DFT results

Task: estimate the r²SCAN + spin-orbit coupling result for electrons in Ge2As2Te5 (P-3m1) (remark: The undoped crystal's own electrons and holes change the coefficient by 10 μV/K or more up to 10¹⁸ per cm³ at 300 K, up to 10¹⁹ at 600 K and up to 10²⁰ at 900 K, and the second set's often at heavier doping and lower temperature too. Those values, of which some even have their sign reversed, hang on the gap, and on giving electrons and holes the same relaxation time. r2SCAN usually makes a gap too narrow. HSE06 gives these bands a gap of 0.37 eV).
Answer: thermopower S with 1e+18 carriers/cm³ at 900 K -17 uV/K and thermopower S with 1e+19 carriers/cm³ at 900 K -45 uV/K

Q: What does r²SCAN give for a random solid solution of La3Ir0.5Sb0.5O7 (#63)?
A: The mixing energy is 1.9 meV per atom, the interaction parameter of mixing Ω_mix is 0.084 eV per shared site and the net spin magnetization is 0.00 μ_B/atom.

Q: What does r²SCAN give for cubic PtCr4W (#216)?
A: The min E(other magnetic orders) − min E(altermagnetic orders) is 1.8 meV per magnetic atom.

Q: What does r²SCAN + spin-orbit coupling give for La2Co4GaAl (P-3m1)?
A: The orbital moment of La for c-axis magnetisation is 0.006 μB, the orbital moment of Ga for c-axis magnetisation is -0.003 μB, the orbital moment of Al for c-axis magnetisation is -0.003 μB, the La orbital magnetic moment (spin quantization axis along a) is -0.015 μB, the Ga orbital magnetic moment (spin quantization axis along a) is 0.004 μB and the Al orbital magnetic moment (spin quantization axis along a) is 0.002 μB.

Q: What does r²SCAN give for LaBiO2S (P21/m)?
A: The effective mass of the hole polaron is 2.9 mₑ.

Q: What does r²SCAN+rVV10 give for AuSCl3 (C2/c)?
A: The V_zz(S) is -28.7 ×10²¹ V/m², the EFG asymmetry (S) is 0.74, the S NQCC (absolute value) is 48.2 MHz and the frequency of the uppermost S NQR line is 26.2 MHz.

Task: estimate the r²SCAN result for BaU2S5 (I4/mcm).
Answer: U–S nearest-neighbor distance 2.69 angstrom and Ba–S nearest-neighbor distance 3.35 angstrom

Q: What does r²SCAN+rVV10 give for Cs5N2I4 (P2/m)?
A: The total magnetic moment per atom is 0.00 μ_B/atom.

Q: What does r²SCAN give for trigonal SnPbRa (#156)?
A: The density of states at the Fermi energy including spin-orbit interaction is 0.007 per eV per atom.

Q: What does r²SCAN give for monoclinic Zn2AuZr2 (#12)?
A: The V_zz(Au) is 29.5 ×10²¹ V/m², the EFG asymmetry (Au) is 0.12, the Au NQCC (absolute value) is 390 MHz and the frequency of the uppermost Au NQR line is 196 MHz.

Q: What does HSE06 + spin-orbit coupling give for p-type carriers in beta-boric oxide (#36)?
A: The thermopower S with 1e+18 carriers/cm³ at 900 K is 866 uV/K, the thermopower S with 1e+19 carriers/cm³ at 900 K is 668 uV/K, the thermopower S with 1e+20 carriers/cm³ at 900 K is 470 uV/K and the thermopower S with 1e+21 carriers/cm³ at 900 K is 272 uV/K.

Task: estimate the r²SCAN+rVV10 result for monoclinic HgC4N3H5Cl2 (#11).
Answer: V_zz(Hg) 27.4 ×10²¹ V/m², EFG asymmetry (Hg) 0.86, Hg NQCC (absolute value) 256 MHz and frequency of the uppermost Hg NQR line 143 MHz

Q: What does HSE06 + spin-orbit coupling give for p-type carriers in tetragonal PdLa2BaO5 (#127) (remark: The holes are so heavy that they may hop rather than move in bands, which the calculation assumes)?
A: The peak thermoelectric power factor per relaxation time at room temperature is 24 ×10¹⁰ W/(m K² s), the peak thermoelectric power factor per relaxation time at 600 K is 29 ×10¹⁰ W/(m K² s) and the peak thermoelectric power factor per relaxation time at 900 K is 28 ×10¹⁰ W/(m K² s).

Task: estimate the r²SCAN+U result for a random solid solution of LaTixY1−xO3 (x = 0.375) (#62).
Answer: net spin magnetization 0.00 μ_B/atom

Q: What does r²SCAN + spin-orbit coupling give for tetragonal Pt3MnCa2Ge4 (#115)?
A: The orbital moment of Mn for c-axis magnetisation is 0.010 μB and the Mn orbital magnetic moment (spin quantization axis along a) is 0.012 μB.

Q: What does r²SCAN give for rhombohedral RhBi2AgO6 (#146)?
A: The single-axis rms displacement u_rms (Ag, 0 K) is 0.048 angstrom, the single-axis rms displacement u_rms (Bi, 0 K) is 0.031 angstrom, the single-axis rms displacement u_rms (Rh, 0 K) is 0.032 angstrom and the single-axis rms displacement u_rms (O, 0 K) is 0.061 angstrom.

Q: What does HSE06 + spin-orbit coupling give for p-type carriers in monoclinic PdP2 (palladium diphosphide) (#15)?
A: The thermopower S with 1e+18 carriers/cm³ at 600 K is 692 uV/K, the thermopower S with 1e+19 carriers/cm³ at 600 K is 494 uV/K, the thermopower S with 1e+20 carriers/cm³ at 600 K is 296 uV/K and the thermopower S with 1e+21 carriers/cm³ at 600 K is 114 uV/K.

Q: What does r²SCAN give for cubic Au6SiBi2 (#225)?
A: The V_zz(Au) is -9.53 ×10²¹ V/m², the EFG asymmetry (Au) is 0.00, the Au NQCC (absolute value) is 126 MHz and the frequency of the uppermost Au NQR line is 63.0 MHz.

Task: estimate the r²SCAN with HSE06 band edges result for Nb_Ti in monoclinic Ti2PbO6 (#12) (remark: further charges may be stable).
Answer: (+/0) charge transition level above the VBM 2.21 eV and (+/0) charge transition level below the CBM 0.01 eV

Q: What does r²SCAN+rVV10 give for a random solid solution of HgxMn1−xSe (x = 0.25) (#216)?
A: The net spin magnetization is 0.00 μ_B/atom.

Task: estimate the r²SCAN result for trigonal AuAgLa2Ge2 (#156).
Answer: V_zz(Au) 42.2 ×10²¹ V/m², EFG asymmetry (Au) 0.00, Au NQCC (absolute value) 558 MHz and frequency of the uppermost Au NQR line 279 MHz

Q: What does r²SCAN give for the 197Au Mössbauer spectrum of LaAu4In2 (I4/mmm)?
A: The electric quadrupole splitting at the gold nucleus is 0.23 mm/s, the V_zz(Au) is 2.20 ×10²¹ V/m² and the EFG asymmetry (Au) is 0.14.

Task: estimate the r²SCAN result for tetragonal Zn2AuCa4 (#139).
Answer: Au NQCC (absolute value) 218 MHz and frequency of the uppermost Au NQR line 109 MHz

Task: estimate the r²SCAN+rVV10 result for Sr2Si (100)/ZnSiO3 (100).
Answer: potential step due to the interface dipole -0.81 eV

Task: estimate the r²SCAN with HSE06 band edges result for AuPb2 on AlN(0001) (remark: this method failed its lab check).
Answer: electron barrier height 2.45 eV and hole barrier height 3.16 eV

Q: What does r²SCAN give for orthorhombic Zn5AuCu6 (#71)?
A: The V_zz(Au) is 3.95 ×10²¹ V/m², the EFG asymmetry (Au) is 0.51, the Au NQCC (absolute value) is 52.2 MHz and the frequency of the uppermost Au NQR line is 27.2 MHz.

Q: What does r²SCAN+rVV10 give for neutral V_Sc in trigonal ScAgP2S6 (#163) (under scandium-rich conditions) (remark: ends as Ag on Sc's site beside a vacancy of Ag)?
A: The ΔM_tot is 1 μB.

Task: estimate the r²SCAN result for gold-197 Mössbauer spectra of orthorhombic AuAgCa2 (#38).
Answer: electric quadrupole splitting at the gold nucleus 1.48 mm/s, V_zz(Au) 13.5 ×10²¹ V/m² and EFG asymmetry (Au) 0.49

Task: estimate the r²SCAN+rVV10 shifted to the HSE06 gap result for triclinic HgCuNa2Br6 (#1).
Answer: direct absorption edge (α = 10 μm⁻¹) 2.47 eV

Task: estimate the r²SCAN result for K3Lu(PO4)2 (P21/m) (at 300 K).
Answer: phonon thermal conductivity (κ_ph) 1.2 W/mK, isotope-pure lattice thermal conductivity (LTC) 1.2 W/mK, κ_L at 100 nm grain size 1.0 W/mK, lattice thermal diffusivity α_L 0.58 mm²/s and specific-heat-weighted anharmonic phonon linewidth in percent of frequency 3.3

Q: What does r²SCAN+rVV10 with HSE06 band edges give for α-cristobalite-type SiO2 (111) covered by Sn (100)?
A: The electron barrier height is 2.38 eV.

Q: What does r²SCAN with HSE06 band edges give for Mo_Ta in trigonal BaTa2O6 (barium metatantalate) (#162) (at the chemical potential limit most favorable to the defect) (remark: further charges may be stable)?
A: The energy of formation for net charge 0 with the electron chemical potential at the VBM is 0.88 eV.